Computed values

| crystal | case | method | unit-cell parameter a [Å] | c [Å] | ρ_calc [g/cm³] | avg. NN distance r_NN [Å] | minimum first-shell coordination distance d_min of Zr [Å] | maximum first-shell bond length around zirconium [Å] | lab value |
|---|---|---|---|---|---|---|---|---|---|
| hexagonal close-packed zirconium | +1% biaxial strain parallel to (0001) | DFT-PBEsol | 3.213 | 5.081 | 6.668 | 3.146 | 3.146 | 3.213 | unstrained Zr (hcp, P63/mmc): a = 3.22, c = 5.12 Å (298 K); unstrained Zr (α, P63/mmc): density 6.5 g/cm³ |